compound  method  remark  adsorption energy relative to the free atom (negative = bound) [eV]
a single Cu adatom on one layer of pseudomorphic Co on Cu(111)  RPBE  the same calculation in r2SCAN+rVV10 missed its lab check on metal adatoms; the added element's arrangement is assumed  -2.779
single W adatom on the Ru(0001) surface alloy with 25 at.% Sn in the outermost layer  r²SCAN+rVV10  this method missed its lab check on metal adatoms; the slab's magnetism may be an artefact; the added element's arrangement is assumed  -6.086